DFT results

compound  case  functional  remark  initial-state Ga 1s core-level binding energy shift relative to the Ga average in the defect-free film [eV]  initial-state Ga 1s core-level shift (CLS) from the same atom's binding energy in the pristine structure [eV]
a-InGaZnO4 (cooling rate 270 K/ps)  Ga atom (neighbours O at 1.78, 1.86 and 1.90 Å; H at 1.60 Å; nearest metal Zn at 3.02 Å; 1.6 Å from the defect) at an O vacancy holding one H (charge +1; as H on metal; the missing O was bonded to 2 In and 2 Ga; nearest metals Ga at 1.9 Å, In at 2.2 Å, Ga at 2.6 Å, In at 2.8 Å and In at 3.5 Å)  r2SCAN  not checked against measurements; a learned potential made the glass; without the cell's charged background, about 0.2 eV higher per unit of positive charge; with the core hole its sign may differ  -0.33  -0.13